Hf2Ti4Ge3C3 (C2/c) was studied in r²SCAN, where its Vzz(Hf) equals -0.95 ×10²¹ V/m², its (Vxx − Vyy)/Vzz at the Hf site equals 0.92, its unsigned quadrupole coupling constant (QCC) of Hf equals 77.7 MHz and its highest Hf NQR frequency equals 15.1 MHz.
Cu6CoSnS8 (F-43m) was studied in r²SCAN, where its Fermi-level DOS including spin-orbit effects equals 0.71 per eV per atom.
LiSn3Cl7 (C2221) was studied in r2SCAN+rVV10, where its E_form equals -1.32 eV per atom.
MnPt5Si (P4/mmm) was studied in r²SCAN, where its magnetic moment on the manganese atom equals 4.10 μB and its magnetic moment on the silicon atom equals -0.04 μB.
Within r²SCAN, EuPt2Si2 (P4/nmm) is found to have a europium 5d density of states at the Fermi energy per eV per europium atom of 0.43, a europium 4f density of states at the Fermi energy per eV per europium atom of 1.48, a platinum 5d density of states at the Fermi energy per eV per platinum atom of 0.29 and a silicon 3p density of states at the Fermi energy per eV per silicon atom of 0.32.
Within r²SCAN, TaCuGe (Pnma) is found to have a reflectance at 450 nm of 47 %, a reflectance at 550 nm of 50 %, a reflectance at 633 nm of 49 % and a reflectance at 650 nm of 49 %.
Li2Mn3F8 (P-1) was studied in r2SCAN+U, where its conduction-band effective mass equals 0.58 m_e.
Within r²SCAN, Ru-99 Moessbauer spectrometry of ScRu4ZnGa2 (P4/mmm) is found to have a Ru isomer shift relative to Ru metal of -0.50 mm/s, a nuclear quadrupole coupling constant of ruthenium of -0.24 mm/s, a Vzz(Ru) of -3.11 ×10²¹ V/m² and a (Vxx − Vyy)/Vzz at the Ru site of 0.46.